[DFT-PBEsol] AsBaRu in #129, -1% (001) biaxial strain: DOS within ~0.2 eV of E_F = 0.752 states/eV per atom, E(ε) − E(0) = 2.034 meV atom⁻¹, average of the two in-plane principal stresses (tension taken as positive) = -1.157 GPa
[EAM (force field)] CoCu2Ni3 in #10: atomic volume = 11.2 Å³/atom
[MS2] N2O2Pt in #166: conduction-band effective mass = 2.43 m_0
[vdW-DF-cx] vacancy-ordered double perovskite Cl6Rb2W: DOS within ~0.2 eV of E_F = 1.185 states/eV per atom